DFT results

amorphous InGaZnO4 of low density (5.24 g/cm³), O atom (bonded to 2 In and 2 Zn; 3.82 Å from the defect) at an O vacancy (charge 0; the missing O was bonded to 1 In, 1 Ga and 1 Zn; nearest metals Ga at 1.5 Å, In at 1.9 Å, Zn at 3.0 Å, Zn at 3.4 Å and Zn at 3.7 Å)
functional: r2SCAN
remark: such values missed their lab check; a learned potential made the glass
¹⁷O NMR quadrupolar coupling parameter C_Q: 3.55 MHz
asymmetry parameter η of the electric field gradient tensor: 0.62